First-principles data

compound, space group, functional, result, experiment
hexagonal NaTaO2, P-6m2, DFT-r2SCAN, density ρ 9.00 g/cm3; cohesive energy Ec 6.11 eV per atom, -
cubic RhPdP, F-43m, DFT-PBEsol, density ρ 9.32 g/cm3; decomposition energy ΔEd (compound minus competing phases) 81 meV atom⁻¹; electronic density of states at the Fermi level N(EF) 0.53 per eV per atom, -
orthorhombic LiAlSi2C3, Cmc21, DFT-r2SCAN, density ρ 3.00 g/cm3; decomposition energy ΔEd (compound minus competing phases) 123 meV atom⁻¹; cohesive energy Ec 5.48 eV per atom, -
tetragonal LiInP2, P-421m, r2SCAN+rVV10, density ρ 3.39 g/cm3; decomposition energy ΔEd (compound minus competing phases) 67 meV atom⁻¹; cohesive energy Ec 3.26 eV per atom, -
monoclinic Zn4SiO6, P21, DFT-r2SCAN, density ρ 4.79 g/cm3; decomposition energy ΔEd (compound minus competing phases) 28 meV atom⁻¹; cohesive energy Ec 4.52 eV per atom, -
rhombohedral KCr(TeO3)2, R3, r2SCAN+U, density ρ 4.58 g/cm3; decomposition energy ΔEd (compound minus competing phases) 18 meV atom⁻¹, -
tetragonal La2InH, P4/nmm, DFT (LDA), density ρ 6.72 g/cm3; decomposition energy ΔEd (compound minus competing phases) 57 meV atom⁻¹; electronic density of states at the Fermi level N(EF) 0.65 per eV per atom, -
ScOF, Pca21, DFT-r2SCAN, density ρ 3.95 g/cm3; decomposition energy ΔEd (compound minus competing phases) 17 meV atom⁻¹; cohesive energy Ec 6.64 eV per atom, -
Hg4ZnAs2I4, I-4, r2SCAN+rVV10, density ρ 6.74 g/cm3; decomposition energy ΔEd (compound minus competing phases) -13 meV atom⁻¹; cohesive energy Ec 1.83 eV per atom, -
rhombohedral Ag3Au3In, R3, DFT-r2SCAN, density ρ 13.58 g/cm3; decomposition energy ΔEd (compound minus competing phases) 19 meV atom⁻¹; electronic density of states at the Fermi level N(EF) 0.29 per eV per atom, -
La2ScAlO6, P21/c, DFT-r2SCAN, density ρ 6.12 g/cm3; decomposition energy ΔEd (compound minus competing phases) 17 meV atom⁻¹; cohesive energy Ec 6.96 eV per atom, -
Pr2MgNiO6, P21/m, DFT-r2SCAN, density ρ 6.72 g/cm3; decomposition energy ΔEd (compound minus competing phases) 41 meV atom⁻¹, -
Lu3HfN4, Pm-3m, DFT-PBEsol, density ρ 12.67 g/cm3; decomposition energy ΔEd (compound minus competing phases) 24 meV atom⁻¹; electronic density of states at the Fermi level N(EF) 0.13 per eV per atom, -
rhombohedral MgMn2F6, R3, r2SCAN+U, density ρ 3.39 g/cm3; decomposition energy ΔEd (compound minus competing phases) 69 meV atom⁻¹, -
monoclinic Bi17As2, C2/m, r2SCAN+rVV10, density ρ 9.66 g/cm3; decomposition energy ΔEd (compound minus competing phases) 58 meV atom⁻¹; cohesive energy Ec 2.55 eV per atom; electronic density of states at the Fermi level N(EF) 0.41 per eV per atom, -
RbBaSb, P63/mmc, DFT-r2SCAN, density ρ 4.70 g/cm3; decomposition energy ΔEd (compound minus competing phases) -50 meV atom⁻¹; cohesive energy Ec 2.78 eV per atom, -
Sr5In2Se6, R-3m, DFT-r2SCAN, density ρ 4.80 g/cm3; decomposition energy ΔEd (compound minus competing phases) 24 meV atom⁻¹; cohesive energy Ec 4.14 eV per atom, -
tetragonal CuAu2VTe4, P-42m, DFT-r2SCAN, density ρ 7.35 g/cm3; decomposition energy ΔEd (compound minus competing phases) 34 meV atom⁻¹; cohesive energy Ec 3.30 eV per atom, -
orthorhombic Ca3N2 (calcium nitride), Pbca, DFT-r2SCAN, density ρ 2.78 g/cm3; decomposition energy ΔEd (compound minus competing phases) 25 meV atom⁻¹; cohesive energy Ec 4.09 eV per atom, "Ca3N2 (β, pseudohexagonal): density 2.67 g/cm³ (theoretical (X-ray) density)"
tetragonal NbAu4, I4/m, DFT-r2SCAN, density ρ 16.74 g/cm3; decomposition energy ΔEd (compound minus competing phases) 61 meV atom⁻¹; cohesive energy Ec 4.06 eV per atom; electronic density of states at the Fermi level N(EF) 0.44 per eV per atom, -
orthorhombic Cs2PbGe, Ibca, DFT-r2SCAN, density ρ 5.14 g/cm3; cohesive energy Ec 2.34 eV per atom, -
MgAgAs-type TiPtGe, -, DFT-r2SCAN, density ρ 9.97 g/cm3; decomposition energy ΔEd (compound minus competing phases) -235 meV atom⁻¹; cohesive energy Ec 5.71 eV per atom, -
monoclinic Y3Te2Se2, C2/m, r2SCAN+rVV10, density ρ 5.50 g/cm3; decomposition energy ΔEd (compound minus competing phases) 6 meV atom⁻¹; cohesive energy Ec 5.27 eV per atom; electronic density of states at the Fermi level N(EF) 0.28 per eV per atom, -
Ba4MgSb3O12, Im-3m, DFT-r2SCAN, density ρ 6.65 g/cm3; decomposition energy ΔEd (compound minus competing phases) 41 meV atom⁻¹; cohesive energy Ec 5.01 eV per atom; electronic density of states at the Fermi level N(EF) 0.08 per eV per atom, -
BeAl4Te7, C2, DFT-r2SCAN, density ρ 4.56 g/cm3; decomposition energy ΔEd (compound minus competing phases) 8 meV atom⁻¹; cohesive energy Ec 3.38 eV per atom, -
Sr4Bi3SbO12, P-1, DFT-r2SCAN, density ρ 7.10 g/cm3; decomposition energy ΔEd (compound minus competing phases) 6 meV atom⁻¹; cohesive energy Ec 4.65 eV per atom, -
hexagonal TiBeB, P63/mmc, DFT-r2SCAN, density ρ 3.87 g/cm3; decomposition energy ΔEd (compound minus competing phases) 98 meV atom⁻¹; cohesive energy Ec 5.47 eV per atom; electronic density of states at the Fermi level N(EF) 0.44 per eV per atom, -
rhombohedral Y2N, R-3m, rev-vdW-DF2, density ρ 5.15 g/cm3; decomposition energy ΔEd (compound minus competing phases) 61 meV atom⁻¹; electronic density of states at the Fermi level N(EF) 0.71 per eV per atom, -
orthorhombic YNiAl2, Cmcm, DFT-r2SCAN, density ρ 4.72 g/cm3; decomposition energy ΔEd (compound minus competing phases) -41 meV atom⁻¹; cohesive energy Ec 4.67 eV per atom; electronic density of states at the Fermi level N(EF) 0.38 per eV per atom, -
Cr3O5, C2/c, r2SCAN+U, density ρ 4.96 g/cm3; decomposition energy ΔEd (compound minus competing phases) 11 meV atom⁻¹; electronic density of states at the Fermi level N(EF) 0.14 per eV per atom, -
Ca4MgAl10C10, P3m1, DFT-r2SCAN, density ρ 3.02 g/cm3; decomposition energy ΔEd (compound minus competing phases) 71 meV atom⁻¹; cohesive energy Ec 5.14 eV per atom, -
tetragonal Ni3Be2Zn, P4/mmm, DFT-r2SCAN, density ρ 7.46 g/cm3; decomposition energy ΔEd (compound minus competing phases) 2 meV atom⁻¹; cohesive energy Ec 4.23 eV per atom; electronic density of states at the Fermi level N(EF) 0.29 per eV per atom, -